Computed values

AcO in Fm-3m, no. 225
functional: PBE
E_form: -2.56 eV/atom

CsIn3Br4 in Pmmn
functional: r2SCAN+rVV10
calculated energy gap: 1.90 eV

MoSe2 (dopant: Nb, doping density: 10^19.78/cm³, growth: 1100 °C at anion share 0.7)
functional: HSE06 defect energies with mass action
log10 p (cm^-3): 18.77
log10 of the solubility limit in cm⁻³: 20.94
chemical potential excess over saturation: -0.805 eV

4H-SiC:Al ([Al] = 10^18.4 cm⁻³, growth temperature 1600 °C, anion share 0.8)
functional: r2SCAN
remark: an upper limit
log₁₀ of the charge carried by compensating defects in e per cm³: 12

BrSe2Tl5 in I4/mcm, no. 140
functional: G0W0 from r2SCAN
calculated G₀W₀ quasiparticle band gap: 0.85 eV

Na3IrF6 in P21/c
functional: r2SCAN
V/N: 12.7 A^3/atom

Pd2Y3 in R-3, no. 148
functional: r2SCAN
magnetic moment per atom: 0.00 Bohr magnetons per atom

BaSrCaF6 in P3m1
functional: r2SCAN
calculated energy gap: 7.26 eV